First-principles data

compound & symmetry & method & transverse speed of sound in a polycrystal [km/s] & elastic Debye temperature [K] \\
\hline
Al1 Mo1 Nb2 & No. 131 & PET-MAD-S 1.6 (machine-learned potential) & 2.938 & 382.8 \\
ordered In0.5Ga0.5BN2 & No. 121 & DFT (r2SCAN) & 4.919 & 775.6 \\